First-principles data

Al(C2H5)Cl(ads) → Al(C2H5)(ads) + Cl(ads) on Al-terminated θ-phase CuAl2(001) by optB88-vdW//rev-vdW-DF2 (remark: the same calculation in rev-vdW-DF2 missed its lab check) → energy barrier for the surface reaction from the adsorbed initial state 0.46 eV
Ru(CH3C(CH2)CH3)Cl3* → RuCl3* + CH3C(CH2)CH3* on the Al-terminated RuAl(100) surface by r²SCAN+rVV10//rev-vdW-DF2 (remark: the same calculation in rev-vdW-DF2 missed its lab check; only an estimate, as no saddle converged) → energy barrier for the surface reaction from the adsorbed initial state 1.32 eV